DFT results

Task: estimate the r2SCAN result for a Ga vacancy with added H near the interface of amorphous SiO2 on amorphous InGaZnO4 (z = 2.6 Å into amorphous InGaZnO4, with z = 0 at interface 1) (remark: one site in one model; shallow levels aren't counted; includes a wider rearrangement of the stack).
Answer: preferred charge state for a Fermi level at the valence band top of amorphous InGaZnO4 2 e and equilibrium defect charge in the n-type limit, E_F = E_C of amorphous InGaZnO4 -2 e

Q: What does TASK give for an O vacancy with added 2 H near the interface of amorphous Al2O3 on amorphous InGaZnO4 (5.1 Å into the amorphous Al2O3 from interface 2) (remark: one site in one model; shallow levels aren't counted; the passivant doesn't stay bonded at the defect; includes a wider rearrangement of the stack)?
A: The preferred charge state for a Fermi level at the valence band top of amorphous InGaZnO4 is 4 e and the equilibrium defect charge in the n-type limit, E_F = E_C of amorphous InGaZnO4 is 2 e.